DFT results

W3Ti2SiC6 (P-62m) was studied in r²SCAN, where its D_calc equals 8.850 g/cm^3, its mean nearest-neighbour (NN) spacing equals 2.001 angstrom, its lattice parameter a equals 6.139 angstrom, its unit-cell parameter c equals 4.296 angstrom, its mean separation ⟨d⟩ between silicon and its 4 closest neighbors equals 1.944 angstrom and its mean separation ⟨d⟩ between titanium and its 4 closest neighbors equals 2.140 angstrom.
Within PBE+D3, mercury substituting for gallium (Hg_Ga) (next to 1 Ga and 3 Se) in In2Ga2SSe3 (P3m1, no. 156) (substituted fraction x = 1/8) (remark: doubtful: it includes the strain energy of another functional's geometry) is found to have a substitution energy of 1.28 eV.
B1 YN was studied in GGA-PBE, where its Hill shear modulus equals 121.0 GPa, its Young's modulus (Voigt–Reuss–Hill average) equals 289.7 GPa, its single-crystal elastic constant C11 equals 314.6 GPa, its single-crystal elastic constant C12 equals 81.83 GPa, its single-crystal elastic constant C44 equals 124.2 GPa and its Poisson's ratio from the Hill-averaged bulk and shear moduli equals 0.197.
The (10-10) surface of δ′-NbN (P63/mmc) (7.7 Å film) was studied in BLYP, where its WF equals 2.76 eV. When NbN (phase not stated) is measured, the work function is 3.92 eV.
Within r²SCAN, barium substituting for potassium (Ba_K) in KNiPS4 (P4_2/mnm, no. 136) (substituted fraction x = 1/4) is found to have a net spin magnetization integrated over the cell of 1 μB and a maximum atom-resolved spin moment of 0.413 μB.
The (100) surface of CoWP (Pnma) (11.6 Å film) was studied in GGA-PBE, where its surface energy γ equals 2.85 J m-2.
The (11-20) surface of GaAl4PSb4 (R3m) (4.3 Å film) was studied in GGA-PBEsol, where its surface energy γ equals 0.51 J m-2.
IrPt2Al4 (Cm, no. 8) was studied in GGA-PBE, where its mean separation ⟨d⟩ between iridium and its 8 closest neighbors equals 2.613 angstrom and its mean separation ⟨d⟩ between platinum and its 8 closest neighbors equals 2.621 angstrom.
Within SevenNet-0+D3(BJ) (machine-learned potential), NbS2Cl2 (C2/m, no. 12) is found to have an E_f of -1.17 eV per atom.
InGa3AlP2As3 (Cm, no. 8) was studied in GGA-PBEsol, where its V/N equals 22.7 Å3/atom.
Within GGA-PBE, TaVP2(100) surface (Imm2, no. 44) (8.0 Å thick layer) is found to have a density of states within about 0.2 eV of the Fermi energy of 0.827 states/eV per atom.
Within MACE-MPA-0 (machine-learned potential), HfTaS2Te2 (P2/m, no. 10) (remark: doubtful: it includes the strain energy of another functional's geometry) is found to have an E_f of -0.92 eV per atom.
Within MACE-MPA-0+D3(BJ) (machine-learned potential), a neutral vacant aluminum site (Va_Al) in Ga2AlN3 (P3m1, no. 156) (24-atom supercell, referenced to the pure elements) is found to have a defect formation enthalpy ΔHf of 9.49 eV.
NbWCSi (Pmm2, no. 25) was studied in PET-OMAD-S (machine-learned potential), where its Hill shear modulus equals 105.1 GPa, its Young's modulus (Voigt–Reuss–Hill average) equals 273.1 GPa and its Poisson's ratio from the Hill-averaged bulk and shear moduli equals 0.299.
Within r²SCAN+D3(BJ), PbCl2-type ThS2(001) surface (17.1 Å thick layer) is found to have an ionization potential of 5.26 eV.
stannite CuZn2InSe4 was studied in r²SCAN, where its lattice parameter a equals 5.735 angstrom and its unit-cell parameter c equals 11.50 angstrom.
Within HSE06@PBE, a (001) film of LiBr (about 14 Å thick, with Ag for the outermost Li) is found to have a calculated E_gap of 2.36 eV.
ScTaMo4 (F-43m, no. 216) was studied in SevenNet-l3i5 (machine-learned potential), where its Hill shear modulus equals 31.70 GPa, its Young's modulus (Voigt–Reuss–Hill average) equals 91.00 GPa, its single-crystal elastic constant C11 equals 262.5 GPa, its single-crystal elastic constant C12 equals 220.6 GPa and its single-crystal elastic constant C44 equals 41.81 GPa.
A sheet of HfSnSe4 was studied in MS2, where its WF equals 6.04 eV.
Within r²SCAN, phosphorus substituting for germanium (P_Ge) (next to 1 Ge and 3 Sn) in SnSi2Ge3 (P3m1, no. 156) (substituted fraction x = 1/12) (remark: doubtful) is found to have a density of states within about 0.4 eV of the Fermi energy of 0.164 states/eV per atom.
Within r²SCAN+rVV10, aluminum substituting for gallium (Al_Ga) (6-fold site) in InGaSb2 (Cm, no. 8) (substituted fraction x = 1/8) is found to have a density of states within about 0.4 eV of the Fermi energy of 0.364 states/eV per atom.
B2 FeCo (Pm-3m) was studied in GGA-PBE, where its Hill shear modulus equals 89.02 GPa, its Young's modulus (Voigt–Reuss–Hill average) equals 231.0 GPa, its maximum atom-resolved spin moment equals 2.769 μB, its mixing energy relative to Fe and Co in the Im-3m structure equals -106.6 meV atom⁻¹, its Poisson's ratio from the Hill-averaged bulk and shear moduli equals 0.298 and its longitudinal sound speed in the polycrystalline material equals 6.098 km s⁻¹. In the lab, FeCo (Pm-3m) shows an ordered moment of 2.9 μB (for Fe).
Mg3As2 (Pn-3m) was studied in PBEsol+D3(BJ), where its E_f equals -0.41 eV per atom. Measurements on Mg3As2 (phase not stated) find a formation enthalpy of -371.5 kJ/mol (298 K).
Within HSE06@PBE, 2H-AlP(10-10) surface (6.6 Å thick layer) is found to have an EA of 3.63 eV.
Within GGA-PBEsol, a neutral yttrium antisite on the scandium site (Y_Sc) (site 2 of 2) in YSc2InN4 (I-4m2, no. 119) (in-plane strain: +2.25% biaxial, plane: (001), cell size: 32 atoms, μi = μi(pure element)) is found to have a defect formation enthalpy ΔHf of 0.32 eV.
Zr2FeB2 (P4/mbm, no. 127) was studied in SevenNet-0 (machine-learned potential), where its E_f equals -0.54 eV per atom.
Within RPBE, the (110) surface of monoclinic CoGe (C2/m) (7.1 Å film) is found to have a density of states within about 0.2 eV of the Fermi energy of 0.753 states/eV per atom.
Within PBE0@PBE, Mg2Hg2ZnTe5 (Cm, no. 8) is found to have a calculated min. direct gap of 2.146 eV.
Within rev-vdW-DF2, a sheet of NbWS4 (Cm) (2 layers) is found to have a mean nearest-neighbour (NN) spacing of 2.426 angstrom, a thickness excluding van der Waals radii of 9.188 angstrom and a mean interlayer distance of 6.030 angstrom.
Niobium substituting for hafnium (Nb_Hf) in HfTi2N3 (I4/mmm, no. 139) (substituted fraction x = 1/5) was studied in MACE-MPA-0 (machine-learned potential), where its substitution energy equals 1.68 eV.
Within GGA-PBE, Fe3Co(010) surface (Cmmm, no. 65) (6.0 Å thick layer) is found to have a density of states within about 0.2 eV of the Fermi energy of 0.918 states/eV per atom, a spin polarisation near the Fermi level of -58.45 % and a maximum atom-resolved spin moment of 2.728 μB.
Within HSE06@PBE, the (110) surface of Sr2HfSiO6 (Fm-3m) (10.9 Å film) is found to have a calculated E_gap of 2.90 eV.